According to harmonic transition-state theory on RPBE//rev-vdW-DF2, the bond-breaking step HCHO* → HCO* + H* on fluorine-precovered molybdenum (110), 10.7 F nm⁻² (1.12 nm² cell) (remark: the layer has a lower arrangement that the search missed; the layer rearranges into a higher form than its reference, and a lower one may exist; any barrier to entering the layer is left out) has a common logarithm of the reaction probability per surface collision from the gas phase at 300 °C, layer blocking not included of 0.0.
According to harmonic transition-state theory on r²SCAN+rVV10//rev-vdW-DF2, the dissociation of adsorbed CH₃CH₂OH into adsorbed CH₂CH₂OH and H on CO-precovered Ru(0001) (9.8 CO per nm²) (1.02 nm² cell) (remark: the same calculation in rev-vdW-DF2 missed its lab check on clean surfaces' barriers; any barrier to entering the layer is left out) has a common logarithm of the reaction probability per surface collision from the gas phase at 300 °C, layer blocking not included of -2.4.